HgCd2Te3 [Cc] by r2SCAN+rVV10 -> bulk modulus 43 GPa
RaAg2SiSe4 [I222, No. 23] by r2SCAN+rVV10 -> bulk modulus 39 GPa
La2Ir3Ga [R-3m, No. 166] by DFT-r2SCAN -> bulk modulus 152 GPa
AlTi3N2 [P63/mmc, No. 194] by DFT-r2SCAN -> bulk modulus 194 GPa
TaW2Mo2 [P4/nmm, No. 129] by DFT-r2SCAN -> bulk modulus 278 GPa
NaCaSn3GeAs4 [R-3m] by r2SCAN+rVV10 -> bulk modulus 44 GPa
Ni3ZnN [Pm-3m] by DFT-r2SCAN -> bulk modulus 216 GPa
MgIr3O6 [P21, No. 4] by DFT-r2SCAN -> bulk modulus 239 GPa